Computed values

compound & space group & system & theory & remark & result \\
\hline
OsSi & Pm-3m & - & PBE & doubtful & electronic DOS in a window of about ±0.2 eV centered on the Fermi energy 0.153 states/eV per atom \\
ordered TiReS₀.₅Se₃.₅ & P3m1, no. 156 & - & rev-vdW-DF2 & - & computed electronic band gap 0.00 eV \\
ordered In₀.₅Ga₀.₅P & Cm, no. 8 & +0.75% [100] uniaxial strain & GFN1-xTB (tight binding) & - & average volume per atom 24.2 Å^3/atom \\
AgNO3 & R-3c & - & r²SCAN & - & computed electronic band gap 1.89 eV \\